crystal  space group  case  method  remark  result
Ag2PtZn3  P4/mmm  -  r2SCAN meta-GGA  -  mean density of states in a window of roughly ±0.2 eV centred on E_F 0.254 states/eV per atom
CuHfRuSi2  I-4m2  +2.25% biaxial strain in the (001) plane, other dimensions held  r2SCAN meta-GGA  -  mean density of states in a window of roughly ±0.2 eV centred on E_F 0.638 states/eV per atom; strain energy E_s 17.18 meV/atom; mean in-plane normal stress in the tension-positive convention 8.005 GPa
Nb3Ni  Pm-3n  -  HISS  -  mean density of states in a window of roughly ±0.2 eV centred on E_F 0.708 states/eV per atom; G_VRH 93.23 GPa; isotropic Young's modulus in the Voigt–Reuss–Hill (VRH) scheme 242.9 GPa; C11 401.0 GPa; C12 107.0 GPa; C44 68.14 GPa
MoTi4  I4/m  -  HSEsol  -  mean density of states in a window of roughly ±0.2 eV centred on E_F 1.117 states/eV per atom
ordered PbGe0.5Si3.5  R3m  -  SOGGA  -  mean density of states in a window of roughly ±0.2 eV centred on E_F 0.126 states/eV per atom
AlRu2Sc3  P4/mmm  -  r2SCAN meta-GGA  -  mean density of states in a window of roughly ±0.2 eV centred on E_F 0.473 states/eV per atom
Al3Ta4  P6/mmm  -  HSEsol  -  mean density of states in a window of roughly ±0.2 eV centred on E_F 0.578 states/eV per atom
GaGeTi4  P-6m2  -  LAK  -  mean density of states in a window of roughly ±0.2 eV centred on E_F 0.816 states/eV per atom
Cu3PS4  P-43m  -  DFT (PBEsol)  -  mean density of states in a window of roughly ±0.2 eV centred on E_F 0.166 states/eV per atom; G_VRH 33.91 GPa; isotropic Young's modulus in the Voigt–Reuss–Hill (VRH) scheme 90.81 GPa; C11 121.2 GPa; C12 80.47 GPa; C44 47.72 GPa
Mg2Pd  P-3m1  -  MS1  -  mean density of states in a window of roughly ±0.2 eV centred on E_F 0.352 states/eV per atom
FePt2  Immm  -  HSE06 hybrid DFT  doubtful: it relaxed to a cell whose proportions differ from the given one's by over 8%  mean density of states in a window of roughly ±0.2 eV centred on E_F 0.297 states/eV per atom; spin polarisation near the Fermi level -19.41 %; maximum local spin moment 3.682 Bohr magnetons
Cu2Zn3O5  R3m  -  r2SCAN meta-GGA  -  mean density of states in a window of roughly ±0.2 eV centred on E_F 0.539 states/eV per atom
ordered Zr0.5Ti0.5N  Pmma  -  DFT-LDA  -  mean density of states in a window of roughly ±0.2 eV centred on E_F 0.345 states/eV per atom
CoNi2Ru3  Pmmm  -  AM05  -  mean density of states in a window of roughly ±0.2 eV centred on E_F 1.354 states/eV per atom; spin polarisation near the Fermi level -9.21 %; maximum local spin moment 0.942 Bohr magnetons
Mo4NbW  Cmm2  -  r2SCAN meta-GGA  -  mean density of states in a window of roughly ±0.2 eV centred on E_F 0.489 states/eV per atom
AuNiRu4  P4/mmm  -  r2SCAN+rVV10  -  mean density of states in a window of roughly ±0.2 eV centred on E_F 1.030 states/eV per atom; spin polarisation near the Fermi level -9.78 %; maximum local spin moment 0.622 Bohr magnetons
LaPd3Si  P4mm  -  vdW-DF3-opt1  -  mean density of states in a window of roughly ±0.2 eV centred on E_F 0.579 states/eV per atom
CaInMg  P4/nmm  at 1 GPa  DFT (PBEsol)  -  mean density of states in a window of roughly ±0.2 eV centred on E_F 0.430 states/eV per atom
CrGa2  P6/mmm  -  r2SCAN+SOC  -  mean density of states in a window of roughly ±0.2 eV centred on E_F 0.453 states/eV per atom; maximum local spin moment 3.513 Bohr magnetons; maximum absolute local orbital moment 0.011 Bohr magnetons
Ge2Hf6Ni  P-62m  -  optB86b-vdW  -  mean density of states in a window of roughly ±0.2 eV centred on E_F 0.934 states/eV per atom
Cu3Ir2Pt  P-6m2  +1.5% biaxial strain in the (0001) plane  HSE03  -  mean density of states in a window of roughly ±0.2 eV centred on E_F 0.723 states/eV per atom; strain energy E_s 9.886 meV/atom; mean in-plane normal stress in the tension-positive convention 7.321 GPa
AlCNb2  R-3m  -1.5% biaxial strain in the (0001) plane  optB88-vdW  -  mean density of states in a window of roughly ±0.2 eV centred on E_F 0.610 states/eV per atom; mean Fermi velocity ⟨v_F⟩ 3.850 10⁵ m/s
Au2MoPt2  P-3m1  +2% uniaxial strain along [1-100]  vdW-DF3-opt1  -  mean density of states in a window of roughly ±0.2 eV centred on E_F 0.854 states/eV per atom; strain energy E_s 2.064 meV/atom; stress along the uniaxial loading direction (positive for tension) 2.189 GPa
CoMn  Pmma  +1% biaxial strain in the (001) plane, other dimensions held  HSE06 hybrid DFT  -  mean density of states in a window of roughly ±0.2 eV centred on E_F 0.445 states/eV per atom; mean Fermi velocity ⟨v_F⟩ 5.634 10⁵ m/s; strain energy E_s 4.911 meV/atom; mean in-plane normal stress in the tension-positive convention 7.602 GPa
Hf4InRh  P4/mmm  -1.2% biaxial strain in the (001) plane  HSE06 hybrid DFT  -  mean density of states in a window of roughly ±0.2 eV centred on E_F 0.468 states/eV per atom; strain energy E_s 1.062 meV/atom; mean in-plane normal stress in the tension-positive convention -0.656 GPa
Sc2ZrGaO  P4/mmm  -  WC  -  mean density of states in a window of roughly ±0.2 eV centred on E_F 0.687 states/eV per atom
MgTi2Cr  P4/mmm  -  HISS  -  mean density of states in a window of roughly ±0.2 eV centred on E_F 0.212 states/eV per atom; mean Fermi velocity ⟨v_F⟩ 2.290 10⁵ m/s; C11 259.4 GPa; C12 36.22 GPa; C13 62.65 GPa; C33 121.1 GPa
Ge2Rh2Ti  I4/mmm  -  TM  -  mean density of states in a window of roughly ±0.2 eV centred on E_F 0.569 states/eV per atom
VReS3Te  P3m1  on the lattice of MoReS3Te  PBEsol+SOC  -  mean density of states in a window of roughly ±0.2 eV centred on E_F 0.790 states/eV per atom; maximum local spin moment 0.333 Bohr magnetons; maximum absolute local orbital moment 0.004 Bohr magnetons
BaN3Re  Cmcm  -  DFT (PBEsol)  -  mean density of states in a window of roughly ±0.2 eV centred on E_F 0.311 states/eV per atom; G_VRH 38.45 GPa; isotropic Young's modulus in the Voigt–Reuss–Hill (VRH) scheme 101.3 GPa; ν (Hill average) 0.318; v_L (polycrystal) 4.332 km/s; polycrystalline transverse sound velocity 2.239 km/s
AgBaO2  Cmcm  -  r2SCAN+D3(BJ)  -  mean density of states in a window of roughly ±0.2 eV centred on E_F 0.735 states/eV per atom
AuPd2Pt  P4/mmm  -  PBEsol+SOC  -  mean density of states in a window of roughly ±0.2 eV centred on E_F 1.179 states/eV per atom; mean Fermi velocity ⟨v_F⟩ 3.179 10⁵ m/s